[r²SCAN ΔSCF] amorphous InGaZnO4 of low density (5.24 g/cm³), O atom (of a hydroxyl; neighbours Ga at 1.93 Å (which has 4 O), In at 2.36 Å (6 O), Zn at 2.44 Å (5 O); H at 0.967 Å; 0.97 Å from the defect) at interstitial H (charge +1; as a hydroxyl; nearest metals Ga at 2.5 Å, Zn at 2.7 Å, In at 2.9 Å, Ga at 3.0 Å and In at 3.0 Å) (remark: a learned potential made the glass; without the cell's charged background, about 0.2 eV higher per unit of positive charge): core-level O 1s binding-energy shift (relative to its element's mean in the defect-free film) = 2.03 eV